DFT results

beryllium thallium bromide (BeTlBr₃) (C2/m) by HSE → shortest nearest-neighbor distance 2.140 Å
PdAuAg₄ intermetallic (C2/m) by r²SCAN → shortest nearest-neighbor distance 2.826 Å
Pt2AuAg8 (C2/m) by r²SCAN → shortest nearest-neighbor distance 2.809 Å
BiSb₃Te₆ (P2₁/m) by GGA-PBEsol → shortest nearest-neighbor distance 2.848 Å
Ge₂Bi₂Se₅ (Cm) by r²SCAN → shortest nearest-neighbor distance 2.523 Å
Ba2In2Bi2P (C2/m) by r²SCAN → shortest nearest-neighbor distance 2.606 Å
scandium cobalt silicide (Sc₃Co₂Si₄) (C2/m) by r²SCAN → shortest nearest-neighbor distance 2.223 Å
lanthanum bismuth oxide (LaBiO₄) (C2/c) by HSE → shortest nearest-neighbor distance 2.014 Å